DFT results

* interstitial hydrogen in amorphous InGaZnO$_4$, S4 (168-atom structural model): HSE06 + transition-state theory with r2SCAN prefactors (remark: a learned potential made the glass; the activation energy is too high, to judge by measurements) log10 D (cm²/s) at 100 °C, q = +1 -18.9, log10 D (cm²/s) at 200 °C, q = +1 -15.0, log10 D (cm²/s) at 300 °C, q = +1 -12.5, log10 D (cm²/s) at 400 °C, q = +1 -10.7